First-principles data

| crystal | space group | theory | remark | result |
|---|---|---|---|---|
| KRb3Cl4F4 | Amm2 | DFT (PBEsol) | - | electron effective mass m* 1.45 m_0 |
| Ga3NAs2 | Imm2 | DFT (r2SCAN) | - | electronic density of states near the Fermi level (within about 0.4 eV) 0.026 states/eV per atom |
| PdAuAgIn intermetallic | I-4m2 | DFT (PBEsol) | without LO-TO splitting | ω_max(Γ) 169 1/cm |
| Hg5Se3Te2 | R3m | Stillinger-Weber (force field) | - | C44 15.01 GPa; Poisson's ratio (Voigt–Reuss–Hill average) 0.344; polycrystalline P-wave velocity 2.896 km s⁻¹; polycrystalline transverse sound velocity 1.411 km s⁻¹; ΘD (elastic) 151.4 K |
| Sr2Y2CuAgSe6 | Amm2 | r2SCAN+SOC | doubtful: it includes the strain energy of another functional's geometry | E_f -1.78 eV atom⁻¹ |
| nickel platinum arsenide NiPtAs2 | P-3m1 | hybrid DFT (HSE06) | - | ΘD (elastic) 264.4 K |
| YCuOS | P4/nmm | PET-OMat-S (machine-learned potential) | - | volume 15.3 A^3/atom |
| MoNi3Zn2 intermetallic | P4/mmm | DFT (r2SCAN) | without LO-TO splitting | ω_max(Γ) 265 1/cm |